[SCAN] IrMo2O6 (space group P-3m1, No. 164), at 5 gigapascals (remark: not the ground state): DOS within ~0.2 eV of EF = 0.175 states/eV per atom, spin polarization around the Fermi energy = -18.60 %, largest atomic spin magnetic moment = 1.765 μB
[HSE06 hybrid DFT] ZrNbSi2Sb2 (space group P4mm), on the lattice of ZrNbSi2As2: DOS within ~0.2 eV of EF = 0.174 states/eV per atom
[HSE06 hybrid DFT] UPtSb (space group P63/mmc) (remark: doubtful: this method may have relaxed the cell to another structure than the given one): DOS within ~0.2 eV of EF = 0.638 states/eV per atom
[r2SCAN meta-GGA] In3Zr2Sc (space group Cmmm, No. 65), (010) biaxial strain, ε∥ = -3.6%, ε⊥ = 0: DOS within ~0.2 eV of EF = 0.697 states/eV per atom, E_strain = 41.52 meV per atom, mean in-plane stress σ∥ (positive = tensile) = -9.071 GPa
[vdW-DF3-opt2] ordered TiIn0.5Al0.5 (space group P4/mmm, No. 123), (100)-plane biaxial strain: -1.6%: DOS within ~0.2 eV of EF = 0.837 states/eV per atom, mean carrier speed at the Fermi energy = 3.030 10⁵ m/s
[GGA-PBEsol] VHf6Sb2 (space group P-62m, No. 189), +1.8% [1-100]/[0001] shear strain: DOS within ~0.2 eV of EF = 0.758 states/eV per atom, E_strain = 1.742 meV per atom, shear stress σs = 1.507 GPa
[r2SCAN meta-GGA] Cr2B3 (space group Cmcm, No. 63), +2.4% [100]/[001] shear strain: DOS within ~0.2 eV of EF = 0.583 states/eV per atom, E_strain = 3.284 meV per atom, shear stress σs = 5.678 GPa
[vdW-DF3-opt2] TaYGe (space group I4/mmm, No. 139): DOS within ~0.2 eV of EF = 1.042 states/eV per atom
[r2SCAN meta-GGA] Ir3MoTi2Hf2 (space group I-4m2, No. 119), (001)-plane biaxial strain: -0.5% (remark: doubtful: the average over energy may be far from the value at the Fermi level itself, and can even change the other way): DOS within ~0.2 eV of EF = 0.458 states/eV per atom
[HSE06 hybrid DFT] CaNiSi2 (space group R-3m): DOS within ~0.2 eV of EF = 0.231 states/eV per atom, mean carrier speed at the Fermi energy = 8.462 10⁵ m/s, relative total energy (Cmcm phase taken as zero) = -8.84 meV per atom, isotropic Poisson ratio (VRH) = 0.257, longitudinal wave speed cL in a polycrystal = 6.561 km/s, transverse acoustic velocity vT in polycrystalline form = 3.752 km/s
[DFT-LDA] Ni4PtCo2Mn (space group P4/mmm, No. 123): DOS within ~0.2 eV of EF = 1.650 states/eV per atom, spin polarization around the Fermi energy = -18.76 %, largest atomic spin magnetic moment = 2.515 μB
[r²SCAN+D3(BJ)] SnNb2Te6 (space group C2/m, No. 12) (remark: doubtful): DOS within ~0.2 eV of EF = 0.484 states/eV per atom
[r²SCAN+SOC] ReMoSe4, free-standing 2D crystal, uniaxial Δa/a0 = +1% at fixed transverse dimensions, with a the shortest lattice vector: DOS within ~0.2 eV of EF = 0.555 states/eV per atom
[WC] Ce2AgAuSn2 (space group P3m1): DOS within ~0.2 eV of EF = 3.424 states/eV per atom, spin polarization around the Fermi energy = 91.10 %, largest atomic spin magnetic moment = 0.788 μB
[GGA-PBEsol] Ni3PtCo4 (space group C2/m, No. 12), (100)-plane biaxial strain: -1.5%: DOS within ~0.2 eV of EF = 1.108 states/eV per atom, spin polarization around the Fermi energy = -69.16 %, largest atomic spin magnetic moment = 1.812 μB, E_strain = 9.195 meV per atom, mean in-plane stress σ∥ (positive = tensile) = -8.384 GPa
[HSE06 hybrid DFT] HfLa3N2 (space group I4/mmm, No. 139): DOS within ~0.2 eV of EF = 0.645 states/eV per atom
[SOGGA11] Nb5Te4 (space group I4/m, No. 87), (001)-plane biaxial strain: -0.5%: DOS within ~0.2 eV of EF = 0.631 states/eV per atom
[LAK] Al2MoTi3 (space group P4/mmm, No. 123), at 8 gigapascals: DOS within ~0.2 eV of EF = 0.596 states/eV per atom
[GGA-PBEsol] Hf2TiCr3C2 (space group P3m1): DOS within ~0.2 eV of EF = 1.112 states/eV per atom, spin polarization around the Fermi energy = -7.24 %, largest atomic spin magnetic moment = 0.564 μB
[GGA-PBEsol] Cr5Ir (space group P4/mmm), -1.5% biaxial strain in the (001) plane: DOS within ~0.2 eV of EF = 1.049 states/eV per atom, spin polarization around the Fermi energy = 4.57 %, E_strain = 7.459 meV per atom, mean in-plane stress σ∥ (positive = tensile) = -6.372 GPa
[r²SCAN+rVV10] Pb4PdPtBa2 (space group Amm2, No. 38): DOS within ~0.2 eV of EF = 0.362 states/eV per atom
[r²SCAN+rVV10] AlMo4Ti5 (space group P4/mmm, No. 123): DOS within ~0.2 eV of EF = 1.289 states/eV per atom
[AM05] La2SiO2 (space group I4/mmm, No. 139): DOS within ~0.2 eV of EF = 0.838 states/eV per atom
[GGA-PBEsol] Cd2SnSeTe2 (space group Immm), on the lattice of Pb2SnSeTe2: DOS within ~0.2 eV of EF = 0.278 states/eV per atom